Simulation summary

crystal  space group  method  result
BaAgAl3  I4mm, No. 107  PET-OMAD-S (machine-learned potential)  elastic constant C44 41.44 GPa; Poisson's ratio (Hill average) 0.275; longitudinal speed of sound in a polycrystal 4.456 km/s; transverse speed of sound in a polycrystal 2.482 km/s; elastic Debye temperature 290.6 K
Mg3BN3  P4/mmm, No. 123  PET-OMAD-S (machine-learned potential)  elastic constant C44 37.94 GPa; Poisson's ratio (Hill average) 0.284; longitudinal speed of sound in a polycrystal 8.520 km/s; transverse speed of sound in a polycrystal 4.682 km/s; elastic Debye temperature 705.2 K
MnAlH6  R-3  PET-OMat-S (machine-learned potential)  elastic constant C44 37.20 GPa; Poisson's ratio (Hill average) 0.002; longitudinal speed of sound in a polycrystal 5.125 km/s; transverse speed of sound in a polycrystal 3.621 km/s; elastic Debye temperature 584.1 K
VWSi2C4  P3m1, No. 156  MACE-MPA-0 (machine-learned potential)  elastic constant C44 28.88 GPa; Poisson's ratio (Hill average) 0.388; longitudinal speed of sound in a polycrystal 6.286 km/s; transverse speed of sound in a polycrystal 2.687 km/s; elastic Debye temperature 405.1 K
BaGeTeO6  P-6c2  SevenNet-l3i5 (machine-learned potential)  elastic constant C44 29.61 GPa; Poisson's ratio (Hill average) 0.299; longitudinal speed of sound in a polycrystal 5.265 km/s; transverse speed of sound in a polycrystal 2.818 km/s; elastic Debye temperature 378.0 K
In8N5P3  P3m1, No. 156  PET-OMat-S (machine-learned potential)  elastic constant C44 32.18 GPa; Poisson's ratio (Hill average) 0.312; Vickers hardness (empirical estimate) 5.452 GPa; longitudinal speed of sound in a polycrystal 4.803 km/s; transverse speed of sound in a polycrystal 2.509 km/s; elastic Debye temperature 310.1 K
ordered PbS0.4Se0.6  I4/mmm, No. 139  PET-OMAD-S (machine-learned potential)  elastic constant C44 10.23 GPa; Poisson's ratio (Hill average) 0.300; longitudinal speed of sound in a polycrystal 3.135 km/s; transverse speed of sound in a polycrystal 1.674 km/s; elastic Debye temperature 184.7 K
SrLi2PtPb  I4mm, No. 107  MACE-MPA-0 (machine-learned potential)  elastic constant C44 21.30 GPa; Poisson's ratio (Hill average) 0.286; longitudinal speed of sound in a polycrystal 2.827 km/s; transverse speed of sound in a polycrystal 1.546 km/s; elastic Debye temperature 178.8 K
SrAuGaN  P4/nmm, No. 129  PET-MAD-S 1.6 (machine-learned potential)  elastic constant C44 33.20 GPa; Poisson's ratio (Hill average) 0.391
HgCd3STe3  P3m1  DFT (PBEsol)  elastic constant C44 11.81 GPa; Poisson's ratio (Hill average) 0.360; longitudinal speed of sound in a polycrystal 3.163 km/s; transverse speed of sound in a polycrystal 1.479 km/s; elastic Debye temperature 156.5 K
In5ScN6  P31m, No. 157  PET-OMat-S (machine-learned potential)  elastic constant C44 51.81 GPa; Poisson's ratio (Hill average) 0.306; longitudinal speed of sound in a polycrystal 5.610 km/s; transverse speed of sound in a polycrystal 2.965 km/s; elastic Debye temperature 392.8 K
Rh2AuAl  P4/mmm, No. 123  hybrid DFT (HSE06)  elastic constant C44 132.6 GPa
AgZnAsS4  I-4, No. 82  SevenNet-l3i5 (machine-learned potential)  elastic constant C44 18.24 GPa; Poisson's ratio (Hill average) 0.277; longitudinal speed of sound in a polycrystal 3.441 km/s; transverse speed of sound in a polycrystal 1.910 km/s; elastic Debye temperature 224.7 K
Ag5Si  P-62m, No. 189  SevenNet-l3i5 (machine-learned potential)  elastic constant C44 4.04 GPa; Poisson's ratio (Hill average) 0.454; longitudinal speed of sound in a polycrystal 3.393 km/s; transverse speed of sound in a polycrystal 0.981 km/s; elastic Debye temperature 128.3 K
Ga4BAs5  I-4  GFN1-xTB (tight binding)  elastic constant C44 47.38 GPa; Poisson's ratio (Hill average) 0.266; Vickers hardness (empirical estimate) 5.729 GPa; longitudinal speed of sound in a polycrystal 4.795 km/s; transverse speed of sound in a polycrystal 2.709 km/s; elastic Debye temperature 323.4 K
In4Ga3As7  R3m, No. 160  DFT (PBEsol)  elastic constant C44 27.39 GPa; Poisson's ratio (Hill average) 0.281; Vickers hardness (empirical estimate) 4.628 GPa; longitudinal speed of sound in a polycrystal 4.283 km/s; transverse speed of sound in a polycrystal 2.365 km/s; elastic Debye temperature 265.4 K
HgZnSSe  R3m  PET-OMAD-S (machine-learned potential)  elastic constant C44 18.34 GPa; Poisson's ratio (Hill average) 0.348; longitudinal speed of sound in a polycrystal 3.608 km/s; transverse speed of sound in a polycrystal 1.744 km/s; elastic Debye temperature 203.0 K
GaB2P3  P3m1, No. 156  PET-MAD-S 1.6 (machine-learned potential)  elastic constant C44 90.44 GPa; Poisson's ratio (Hill average) 0.194; Vickers hardness (empirical estimate) 14.67 GPa; longitudinal speed of sound in a polycrystal 8.457 km/s; transverse speed of sound in a polycrystal 5.210 km/s; elastic Debye temperature 705.9 K
ordered GaP0.4Sb0.6  I-4m2, No. 119  DFT (PBEsol)  elastic constant C44 44.73 GPa; Poisson's ratio (Hill average) 0.253; Vickers hardness (empirical estimate) 5.481 GPa; longitudinal speed of sound in a polycrystal 4.611 km/s; transverse speed of sound in a polycrystal 2.650 km/s; elastic Debye temperature 299.9 K
BaSrSTe  R3m  PET-MAD-S 1.6 (machine-learned potential)  elastic constant C44 31.58 GPa; Poisson's ratio (Hill average) 0.248; longitudinal speed of sound in a polycrystal 3.967 km/s; transverse speed of sound in a polycrystal 2.298 km/s; elastic Debye temperature 232.2 K
ZrTa  P4/nmm  PET-OMAD-S (machine-learned potential)  elastic constant C44 29.95 GPa; Poisson's ratio (Hill average) 0.393; longitudinal speed of sound in a polycrystal 3.462 km/s; transverse speed of sound in a polycrystal 1.455 km/s; elastic Debye temperature 181.0 K
BaLaNO  R3m, No. 160  MACE-MPA-0 (machine-learned potential)  elastic constant C44 33.27 GPa; Poisson's ratio (Hill average) 0.289; longitudinal speed of sound in a polycrystal 4.701 km/s; transverse speed of sound in a polycrystal 2.562 km/s; elastic Debye temperature 313.3 K
BaCaSbBr  R-3m  PET-OMat-S (machine-learned potential)  elastic constant C44 17.38 GPa; Poisson's ratio (Hill average) 0.297; longitudinal speed of sound in a polycrystal 3.286 km/s; transverse speed of sound in a polycrystal 1.766 km/s; elastic Debye temperature 172.4 K
Au2Ga2Sn  P-3m1, No. 164  PET-OMat-S (machine-learned potential)  elastic constant C44 4.53 GPa; Poisson's ratio (Hill average) 0.453; longitudinal speed of sound in a polycrystal 2.701 km/s; transverse speed of sound in a polycrystal 0.796 km/s; elastic Debye temperature 96.46 K